Calculated properties

r²SCAN+rVV10//rev-vdW-DF2 run on CH3O(ads) → CH3(ads) + O(ads) on the Ru(10-11) surface (remark: not checked against measurements) finished: Δ_rE for separately adsorbed species = -1.10 eV
r²SCAN (VASP) run on carborundum (SiC) (#186), titanium occupying the silicon site at a triple Shockley fault with (5,3) stacking on the (0001) plane, 4H polytype, Zhdanov numbers counted towards the Si face, charge 0 (remark: not checked against measurements) finished: ΔE_seg = E(site nearest fault plane) − E(bulk cubic site) = 0.085 eV, minimum segregation energy over sites near the fault (with respect to the cubic site in the bulk, negative for attraction) = 0.008 eV
optB88-vdW//r²SCAN+rVV10 run on bare Cu(111), reaction Ru(EtCp)2 → C14H17Ru* + H* (by C-H scission; Ru(EtCp)2 = bis(ethylcyclopentadienyl)ruthenium) at a full inhibitor layer of 3-hexyne (bound by hexyne → C6H9* + ½ H2; 2.7 per nm²), less one molecule per cell,, 1.48 nm² cell (remark: not checked against measurements; the inhibitors move aside, over an unknown barrier) finished: transition-state energy relative to the separated reactants = 0.69 eV, activation barrier relative to the adsorbed state = 1.88 eV, ΔE_TS, inhibited minus uninhibited surface, each at its best site = 0.52 eV, reaction energy before product desorption, relative to the separated reactants = -0.15 eV
HSE06 ΔSCF on r²SCAN+rVV10 geometries run on ZrO2(-111) (monoclinic, hydroxylated, bridging OH at 4.5 nm⁻²), C atom (bonded to 3 H and Si; one of 3 alike) of intact adsorbed SiMe3(NMe2), coverage 0.75 per nm² (remark: its lab check passed, but had no case like this; a bond of the surface opens) finished: BE(C 1s) relative to E_vac of the surface prior to adsorption (single-line experimental calibration) = 289.23 eV
binary-encounter-Bethe (BEB) theory on Hartree-Fock orbitals with an ωB97M-V threshold run on gaseous FeOF, name: fluorooxoiron (remark: not checked against measurements; its ionization threshold is unsure; Hartree-Fock's electronic state may differ from DFT's; a ground state's spin is unsure) finished: electron collisional ionisation rate coefficient in a Maxwellian plasma with kT_e = 2 eV = 2.6e-17 m³/s, electron collisional ionisation rate coefficient in a Maxwellian plasma with kT_e = 3 eV = 3.4e-16 m³/s, electron collisional ionisation rate coefficient in a Maxwellian plasma with kT_e = 5 eV = 3.3e-15 m³/s, electron collisional ionisation rate coefficient in a Maxwellian plasma with kT_e = 10 eV = 2.3e-14 m³/s
rev-vdW-DF2 run on gaseous Nb(C5Me5)(C7H7) (C7H7 has SMILES C1=CC=C[CH-]C=C1), from the crystal with space group Pnma, 4 formula units per primitive cell, hypothetical packing copied from the Ta analogue, an ordered model of a disordered crystal finished: molecular dipole moment = 2.71 D, average Nb–C bond length = 2.348 Å
scalar-relativistic r²SCAN run on an isolated pair of neutral Mn and Ta atoms, lowest electronic state found finished: ε_HOMO(R = 0.7 Å) = -2.80 eV, ε_HOMO(R = 0.8 Å) = -3.55 eV, ε_HOMO(R = 0.9 Å) = -3.69 eV, ε_HOMO(R = 1 Å) = -3.72 eV, ε_HOMO(R = 1.1 Å) = -3.77 eV, ε_HOMO(R = 1.2 Å) = -3.82 eV
HSE06 on r²SCAN geometries run on amorphous InGaZnO4 generated with a cooling rate of 3 K/ps, O atom (bonded to 1 In, 1 Ga and 1 Zn; 3.83 Å from the defect) at interstitial H (charge -1; as a hydroxyl; nearest metals Ga at 2.3 Å, Zn at 2.5 Å, Zn at 2.6 Å, In at 3.0 Å and Zn at 3.1 Å) (remark: such values missed their lab check; a learned potential made the glass; it may ionize in a larger cell; metals trap two of the electrons, and in HSE06 such forms are almost never as stable as charge +1) finished: ¹⁷O quadrupole coupling constant (C_Q) = 6.04 MHz
PBEsol run on Si(100)-(2×1), with one OH and one H on each dimer, and every OH on the same side of the row, band of the symmetric C-H stretch of CH2 bonded to C and N (the higher in wavenumber of 2 such; one mode per cell) at the reacting site after the step O-H* + Hf(NEtMe)4 → O-Hf(NEtMe)3* + HNEtMe, 1.2 nm² cell (remark: the product may have lower forms) finished: harmonic wavenumber = 2883 cm-1
rev-vdW-DF2 run on inward hydrogen diffusion at CoSi2(111) (Si-terminated), the most weakly bound atom of an adsorbed layer of 10.1 H atoms/nm² (5 per cell), with the others left on the surface, from its most stable site on the surface to that up to 2.58 Å deep (remark: not checked against measurements; the thin clean slab is slightly more stable with its upper planes slid; rough, as the saddle is mainly a motion of other atoms; the saddle leads to a state with another adatom moved) finished: ZPE correction to E_a = -0.04 eV, frequency factor at 300 °C = 8.8e+12 s⁻¹
optB88-vdW on rev-vdW-DF2 geometries run on clean alpha-Al2O3 (0001), ordered monolayer of C6H6O (R-OH → RO* + H*, R = phenyl, H* on a surface anion), 5.11 molecules per nm², 2 per cell (remark: this kind of calculation missed its lab check; such changes were mostly too negative) finished: coating-induced vacuum level shift without band bending = 1.51 eV
r²SCAN+rVV10 run on AlN(10-10), with one NH2 on each top Al and one H on each top N, after adsorbing 1.1 HCl per nm², 0.93 nm² cell finished: number of back bonds broken in the simulation cell = 0.0